Se8 Ta1 V3 (P-6m2); r²SCAN+rVV10; plasma frequency: 1.19 eV; rms Fermi velocity: 2.85 ×10⁵ m/s; resistivity times mean free path: 106 ×10⁻¹⁶ Ω m²; lowest plasma frequency: 0.06 eV; highest plasma frequency: 1.46 eV; resistivity times mean free path along best axis: 70.9 ×10⁻¹⁶ Ω m²